Task: estimate the r²SCAN result for the recoil ejection of O from the surface of fluorinated monoclinic-HfO$_2$(001) slab with 7.6 bridging F atoms/nm² (O bound to the surface by 2 O-Hf bonds and 0.21 Å lower than the top atom of the slab, kicked 50° off the outward normal along a random unobstructed azimuth, 1.06 nm² lateral cell, 0 K).
Answer: mean length of its O-Hf bonds to the surface before the kick 1.94 Å, initial Bader charge of the O recoil atom -1.17 e and pre-recoil average Bader net charge of the hafnium atoms bonded to it 2.65 e